1. LaAgOS (P4/nmm): r2SCANh total magnetic moment per atom 0.00 μB/atom